First-principles data

With r²SCAN+U, we obtain for Ni2CaO4 (space group P21/m, monoclinic) a volume of 11.2 Å³/atom.

Calculations on YOBr (space group R-3m, rhombohedral) with DFT-r2SCAN yield a volume of 21.6 Å³/atom.

With r²SCAN+U, we obtain for Mn2Rb3Cl8 (space group Amm2, orthorhombic) a volume of 30.9 Å³/atom.

Calculations on WBr2Cl2 (space group Cmmm, orthorhombic) with r²SCAN+U+rVV10 yield a volume of 27.0 Å³/atom.

With DFT-r2SCAN, we obtain for Pa2Pb3O8 (space group P4/mmm, tetragonal) a volume of 18.1 Å³/atom.

Calculations on IrSn2TlS6 (space group P63/mcm, hexagonal) with DFT-PBE yield a volume of 28.5 Å³/atom.

With DFT-HSE06, we obtain for MoSmO4Cl (space group C2/m, monoclinic) a volume of 18.1 Å³/atom.

Calculations on Ca2BrClF2 (space group P4mm, tetragonal) with r²SCAN+rVV10 yield a volume of 18.2 Å³/atom.